Simulation summary

Calculations on the reaction Mo((CH3)3CN)2(N(CH3)2)2* → Mo((CH3)3CN)(N(CH3)2)2* + (CH3)3CN* on Mo(110) precovered with 3.4 C2H5 per nm² (supercell area of 1.75 nm²) with harmonic transition-state theory on r²SCAN+rVV10//rev-vdW-DF2 (remark: the same calculation in rev-vdW-DF2 missed its lab check on clean surfaces' barriers; the layer rearranges into a higher form than its reference, and a lower one may exist; may be too fast, as any rise to the separated fragments isn't counted) yield a log10 of the forward rate constant in s⁻¹ (200 °C) of 6.6, a log10 of the forward rate constant in s⁻¹ (300 °C) of 7.8 and a log10 of the forward rate constant in s⁻¹ (400 °C) of 8.7.